Computed values

Task: estimate the r2SCAN result for Sn substituting for Ga in Ba3Ga2Ge2 (Immm) (1 in 10).
Answer: substitutional energy -0.04 eV